Calculations on the (21-30) surface of MoTe (P63/m) with LDA yield an E_vac − E_F of 5.03 eV. Calculations on the (001) surface of Y4Pt9Al24 (C2/m) with r2SCAN yield an E_vac − E_F of 4.43 eV. With r2SCAN, we obtain for the (210) surface of YPtGe (Pnma) an E_vac − E_F of 3.78 eV. Calculations on the Nb5Si2S4(001) surface (I4/mcm) with r2SCAN yield an E_vac − E_F of 5.78 eV. With r2SCAN, we obtain for the Co5Si(113) surface (P4/mmm) an E_vac − E_F of 5.01 eV. With r²SCAN+rVV10, we obtain for the (100) surface of Cd3AsTe2 (Cmc21) an E_vac − E_F of 5.64 eV. With r2SCAN, we obtain for the Hf2W3Ru(01-15) surface (R-3m) an E_vac − E_F of 4.06 eV. With r2SCAN, we obtain for the MoNiP(10-10) surface (P-62m) (spin-unpolarized) an E_vac − E_F of 4.20 eV. With r2SCAN, we obtain for the Pd4Bi(20-25) surface (R-3m) an E_vac − E_F of 4.62 eV. Calculations on the Cs2Hf6P3Te6(0001) surface (P-31m) with r²SCAN+rVV10 yield an E_vac − E_F of 1.48 eV. Calculations on the (3-2-12) surface of Y6Pt7Zn (R-3) with r2SCAN yield an E_vac − E_F of 3.43 eV. With r2SCAN, we obtain for the Ta2Si(111) surface (I4/mcm) an E_vac − E_F of 4.12 eV.